Computed values

amorphous Si56Zr23Sr16Mg5 oxynitride with 54% N was studied in r2SCAN+rVV10 (remark: a learned potential made the glass; this method failed its lab check; its conductivities tend to be low), where its Allen-Feldman thermal conductivity at 300 K equals 0.798 W/m·K and its thermal diffusivity (300 K) equals 0.388 mm²/s.

a-Hf–La–Si–O–N (19.3 at.% Hf, 15 at.% La, 4.2 at.% Si, 45.5 at.% O and 16 at.% N) was studied in r2SCAN+rVV10 (remark: a learned potential made the glass; this method failed its lab check; its conductivities tend to be low), where its Allen-Feldman thermal conductivity at 300 K equals 0.699 W/m·K and its thermal diffusivity (300 K) equals 0.316 mm²/s.

a-Hf16.2Sc16.2Y4.4O63.2 was studied in r2SCAN+rVV10 (remark: a learned potential made the glass; this method failed its lab check; its conductivities tend to be low), where its Allen-Feldman thermal conductivity at 300 K equals 0.888 W/m·K and its thermal diffusivity (300 K) equals 0.350 mm²/s.

Within r2SCAN+rVV10, a-Si13.3Nb10.1Ge8.2O68.4 (remark: a learned potential made the glass; the cells have voids; this method failed its lab check; its conductivities tend to be low) is found to have an Allen-Feldman thermal conductivity at 300 K of 0.651 W/m·K and a thermal diffusivity (300 K) of 0.364 mm²/s.

Within r2SCAN+rVV10, a-GaGeSe (atomic ratio Ga:Ge:Se = 26:12:62) (remark: a learned potential made the glass; this method failed its lab check; its conductivities tend to be low) is found to have an Allen-Feldman thermal conductivity at 300 K of 0.192 W/m·K and a thermal diffusivity (300 K) of 0.135 mm²/s.

Within r2SCAN+rVV10, a-SiN0.613 (mass density 2.332 g cm⁻³) (remark: a learned potential made the glass; this method failed its lab check; its conductivities tend to be low) is found to have an Allen-Feldman thermal conductivity at 300 K of 0.862 W/m·K and a thermal diffusivity (300 K) of 0.510 mm²/s.

Within r2SCAN+rVV10, a-Zn30.4Si13O56.5 (remark: a learned potential made the glass; this method failed its lab check; its conductivities tend to be low) is found to have an Allen-Feldman thermal conductivity at 300 K of 0.657 W/m·K and a thermal diffusivity (300 K) of 0.274 mm²/s.

Within r2SCAN+rVV10, a-Hf20.8Al5.6Zr5.6La2.8O65.3 (remark: a learned potential made the glass; this method failed its lab check; its conductivities tend to be low) is found to have an Allen-Feldman thermal conductivity at 300 K of 0.828 W/m·K and a thermal diffusivity (300 K) of 0.334 mm²/s.

a-In28.6Si9.5O61.9 was studied in r2SCAN+rVV10 (remark: a learned potential made the glass; this method failed its lab check; its conductivities tend to be low), where its Allen-Feldman thermal conductivity at 300 K equals 0.661 W/m·K and its thermal diffusivity (300 K) equals 0.282 mm²/s.

a-Si22.5Sr13.6Ba2.7O61.2 was studied in r2SCAN+rVV10 (remark: a learned potential made the glass; this method failed its lab check; its conductivities tend to be low), where its Allen-Feldman thermal conductivity at 300 K equals 0.560 W/m·K and its thermal diffusivity (300 K) equals 0.303 mm²/s.

a-Si–Ba–O–N (36.1 at.% Si, 4 at.% Ba, 26.9 at.% O and 32.9 at.% N) was studied in r2SCAN+rVV10 (remark: a learned potential made the glass; this method failed its lab check; its conductivities tend to be low), where its Allen-Feldman thermal conductivity at 300 K equals 0.986 W/m·K and its thermal diffusivity (300 K) equals 0.525 mm²/s.

Within r2SCAN+rVV10, a-Si:H (54 at.% Si and 46 at.% H, mass density 1.951 g cm⁻³) (remark: a learned potential made the glass; this method failed its lab check; its conductivities tend to be low) is found to have an Allen-Feldman thermal conductivity at 300 K of 0.515 W/m·K and a thermal diffusivity (300 K) of 0.282 mm²/s.

Within r2SCAN+rVV10, a-Hf26Al5.5Ti2.7O65.8 (remark: a learned potential made the glass; this method failed its lab check; its conductivities tend to be low) is found to have an Allen-Feldman thermal conductivity at 300 K of 0.845 W/m·K and a thermal diffusivity (300 K) of 0.332 mm²/s.

a-Zr13.1Al9.5La9.5Ti4.4O63.5 was studied in r2SCAN+rVV10 (remark: a learned potential made the glass; this method failed its lab check; its conductivities tend to be low), where its Allen-Feldman thermal conductivity at 300 K equals 0.887 W/m·K and its thermal diffusivity (300 K) equals 0.377 mm²/s.

a-Ta16.8Si13.7O69.5 was studied in r2SCAN+rVV10 (remark: a learned potential made the glass; this method failed its lab check; its conductivities tend to be low), where its Allen-Feldman thermal conductivity at 300 K equals 0.620 W/m·K and its thermal diffusivity (300 K) equals 0.319 mm²/s.

amorphous Ge50Pb50 oxide was studied in r2SCAN+rVV10 (remark: a learned potential made the glass; this method failed its lab check; its conductivities tend to be low), where its Allen-Feldman thermal conductivity at 300 K equals 0.397 W/m·K and its thermal diffusivity (300 K) equals 0.204 mm²/s.